| Compound | System | Method | Remark | Result |
|---|---|---|---|---|
| thermal ALD of RuAl on Al/Ru-terminated RuAl(110) from Ru3(CO)12, then AlH(CH3)2 | doses: 10 Pa for 2 s then 100 Pa for 10 s, with 5 s purges | a mean-field microkinetic model on r²SCAN+rVV10//rev-vdW-DF2 (worse than guessing on published processes) | this model missed its lab check; growth from the precursor alone may be false; the model has no sink for the precursor's carbon, so any that stays limits growth; saturation is unsure, as dense layers rebuild the surface; the slab's lower magnetic state isn't used; no growth of RuAl, with solid C favoured; that may be false, as this functional puts deposition too far uphill | net Al growth per cycle (400 °C) 0.00 atoms/nm²; net Ru growth per cycle (400 °C) 0.00 atoms/nm² |
| thermal ALD of CuAl2 on Al/Cu-terminated θ-CuAl2(101) from [Cu(iPr-amd)]2, then Al(CH3)3, then H2 | doses: 10 Pa for 2 s then 100 Pa for 10 s then 100 Pa for 10 s, with 5 s purges, iPr-amd: N,N'-diisopropylacetamidinate | a mean-field microkinetic model on RPBE//rev-vdW-DF2 (worse than guessing on published processes) | this model missed its lab check; growth from the precursor alone may be false; the precursor already loosens a ligand as it lands; the model has no sink for the precursor's carbon, so any that stays limits growth; saturation is unsure, as dense layers rebuild the surface; self-limited growth, off the film's composition, with solid C favoured; not yet steady | net Al growth per cycle (200 °C) 0.066 atoms/nm²; net Cu growth per cycle (200 °C) 0.41 atoms/nm² |
| thermal ALD of Ni2Al3 on Al-terminated Ni2Al3(10-11) from NiCp2, then Al(CH3CH(CH2)CH3)3 | doses: 10 Pa for 2 s then 100 Pa for 10 s, with 5 s purges | a mean-field microkinetic model on RPBE//rev-vdW-DF2 (worse than guessing on published processes) | this model missed its lab check; the model has no sink for the precursor's carbon, so any that stays limits growth; no growth of Ni2Al3; that may be false, as this functional puts deposition too far uphill | net Al growth per cycle (400 °C) 0.00 atoms/nm²; net Ni growth per cycle (400 °C) 0.00 atoms/nm² |
| thermal ALD of CuAl on Al/Cu-terminated η2-CuAl(001) (axes b < c < a) from Cu(hfac)(cod), then Al(CH3)2Cl, then H2 | doses: 10 Pa for 2 s then 100 Pa for 10 s then 100 Pa for 10 s, with 5 s purges, cod: 1,5-cyclooctadiene, hfac: hexafluoroacetylacetonate | a mean-field microkinetic model on r²SCAN+rVV10//rev-vdW-DF2 (worse than guessing on published processes) | this model missed its lab check; the precursor already loosens a ligand as it lands; the model has no sink for the precursor's carbon, so any that stays limits growth; saturation is unsure, as dense layers rebuild the surface; the cycles deposit an excess of the co-reactant's metal, with solid Al2O3 favoured; the co-reactant alone keeps depositing its own metal | net Al growth per cycle (300 °C) 1.3 atoms/nm²; net Cu growth per cycle (300 °C) 0.0092 atoms/nm²; net Al growth per cycle (400 °C) 91 atoms/nm²; net Cu growth per cycle (400 °C) 0.00 atoms/nm² |